With DD-PBE0 on HSE06 geometries, we obtain for an antimony substitutional paired with a nitrogen interstitial in silicon (charge +1, spin 1/2, about Cs symmetry, nucleus: Si with 4 Si at 2.34 to 2.36 Å, 5.7 Å from the atom with the most spin, mean of 2 alike) (remark: sensitive to the k-mesh; the isotropic part lacks core polarization) an isotropic HFCC of ²⁹Si of -10.9 MHz and a ²⁹Si anisotropic hyperfine parameter b (with A∥ = a + 2b) of -1.17 MHz.
With r2SCAN on HSE06 geometries, we obtain for silicon-site carbon paired with silicon-site carbon in beta-silicon nitride (charge -1, spin 1/2, about C1 symmetry, nucleus: Si with 4 N at 1.72 to 1.74 Å, 2.58 Å from the atom with the most spin) (remark: this charge is never the stable one; the isotropic part lacks core polarization) an isotropic HFCC of ²⁹Si of -86.2 MHz and a ²⁹Si anisotropic hyperfine parameter b (with A∥ = a + 2b) of -4.52 MHz.
Calculations on carbon-site fluorine in 4H-silicon carbide (4H polytype, charge 0, spin 1/2, on the quasi-cubic site of C, about Cs symmetry, nucleus: Si with 4 C at 1.88 to 1.89 Å, 4.93 Å from the atom with the most spin, mean of 2 alike) with r2SCAN on HSE06 geometries (remark: the isotropic part lacks core polarization) yield an isotropic HFCC of ²⁹Si of -23.6 MHz and a ²⁹Si anisotropic hyperfine parameter b (with A∥ = a + 2b) of -1.31 MHz.
With PBEsol on HSE06 geometries, we obtain for a missing silicon atom paired with a hydrogen interstitial in α-quartz silica in P3_221 (charge -2, spin 1/2, about C1 symmetry, nucleus: Si with 5 O at 1.63 to 1.87 Å, 1.64 Å from the atom with the most spin) (remark: the isotropic part lacks core polarization) an isotropic HFCC of ²⁹Si of 46.8 MHz and a ²⁹Si anisotropic hyperfine parameter b (with A∥ = a + 2b) of -1.14 MHz.